{"formula": "BaLaCuTe3 (barium lanthanum copper telluride)", "sg": "Pnma, #62", "xc": "r²SCAN+rVV10", "hole mass (along b) [m_e]": 0.62, "hole mass (along c) [m_e]": 0.95, "hole mass (along a) [m_e]": 1.2}
{"formula": "Sc4NiPt2Ag", "sg": "R-3m", "xc": "r²SCAN", "reflectance (450 nm) [%]": 26, "reflectance (550 nm) [%]": 37, "reflectance (633 nm) [%]": 48, "reflectance (650 nm) [%]": 51}
{"formula": "Ti8Rh7Al15", "sg": "Imm2", "xc": "r²SCAN", "plasma frequency [eV]": 1.41, "rms Fermi velocity [×10⁵ m/s]": 1.40, "resistivity times mean free path [×10⁻¹⁶ Ω m²]": 38.4, "lowest plasma frequency [eV]": 1.34, "highest plasma frequency [eV]": 1.52, "resistivity times mean free path along best axis [×10⁻¹⁶ Ω m²]": 33.2}
{"formula": "huntite-type YGa3(BO3)4", "sg": "R32, #155", "xc": "r²SCAN", "mean Bader charge (Y) [e]": 2.33, "mean Bader charge (Ga) [e]": 2.09, "mean Bader charge (B) [e]": 2.43, "mean Bader charge (O) [e]": -1.53}
{"formula": "KSrOsO4", "sg": "I4mm", "xc": "r²SCAN", "nearest neighbours (Os–O) [Å]": 1.93, "nearest neighbours (Sr–O) [Å]": 2.51, "nearest neighbours (K–O) [Å]": 2.56}
{"formula": "SrBiMnSbO6", "sg": "Pc, #7", "xc": "r²SCAN+U", "largest spin moment within a sphere [μB]": 4.20, "best other order less best altermagnet [meV per magnetic atom]": -1.7}
{"formula": "C2H7MnO8P", "sg": "P2_1/c, #14", "xc": "r²SCAN+U+rVV10", "largest spin moment within a sphere [μB]": 4.18, "mean spin splitting in the top 1 eV of filled states [eV]": 0.001, "mean spin splitting in the bottom 1 eV of empty states [eV]": 0.011, "best other order less best altermagnet [meV per magnetic atom]": 0.0}
{"formula": "FeAl3", "sg": "Cmcm", "xc": "r²SCAN", "elastic constant (C44) [GPa]": 78.6, "elastic constant (C55) [GPa]": 70.5, "elastic constant (C66) [GPa]": 59.8}
{"formula": "Cs2Li3GaSe4 (cesium lithium gallium selenide)", "sg": "Ibam, #72", "xc": "r²SCAN+rVV10", "electron density of states mass [m_e]": 0.44, "effective density of conduction states at 300 K [per cm³]": 7.4e+18, "distance to the next conduction band [eV]": 0.41, "hole mass [m_e]": 2.0, "hole density of states mass [m_e]": 2.7, "effective density of valence states at 300 K [per cm³]": 1.1e+20}
{"formula": "Sr3U4N9 (strontium uranium nitride)", "sg": "R3, #146", "xc": "r²SCAN shifted to the HSE06 gap", "calculated onset above band gap [eV]": 0.10, "onset of direct absorption at 10 per μm [eV]": 1.22, "direct absorption at 589 nm [per μm]": 5.3, "efficiency of an ideal solar cell 0.5 μm thick by direct absorption [%]": 29.5}
{"formula": "intermetallic Ti12PtIn3", "sg": "P4/mmm, #123", "xc": "r²SCAN", "resistivity times mean free path along worst axis [×10⁻¹⁶ Ω m²]": 66.0, "spin polarisation of current [%]": 61}
{"formula": "Cs5NpS6 (cesium neptunium sulfide)", "sg": "C2/m, #12", "xc": "r²SCAN+rVV10", "hole mass (at 7° from [10−1]) [m_e]": 2.6, "hole mass (at 4° from [101]) [m_e]": 5.0, "hole mass (along b) [m_e]": 8.0}
{"formula": "LiCu2Ge", "sg": "Fm-3m", "xc": "r²SCAN", "states at the Fermi level per eV per atom of its element (Cu 3d)": 0.11, "states at the Fermi level per eV per atom of its element (Ge 4s)": 0.043, "states at the Fermi level per eV per atom of its element (Ge 4p)": 0.47}
{"formula": "SrO3", "sg": "Aea2", "xc": "r²SCAN", "shear modulus [GPa]": 19.7, "Young's modulus [GPa]": 53.7, "Poisson ratio": 0.36, "density [g/cm³]": 3.95, "hydrostatic bulk modulus [GPa]": 61.6, "universal anisotropy index": 1.3}
{"formula": "LiTlTc2O8 (lithium thallium technetium oxide)", "sg": "C2/m, #12", "xc": "HSE06", "calculated least direct gap [eV]": 4.03, "calculated band gap with spin-orbit coupling [eV]": 3.74, "calculated least direct gap with spin-orbit coupling [eV]": 4.01}
{"formula": "Ni3PdSe8 (nickel palladium selenide)", "sg": "C2/m, #12", "xc": "r²SCAN+rVV10", "interband ε2 (0.5 eV)": 12, "interband ε2 (0.75 eV)": 15, "interband ε2 (1 eV)": 27, "interband ε2 (1.25 eV)": 28, "interband ε2 (1.5 eV)": 28, "interband ε2 (2 eV)": 21}